Simulation summary

- MoPtAu (space group Cmmm): HISS bulk modulus 238 GPa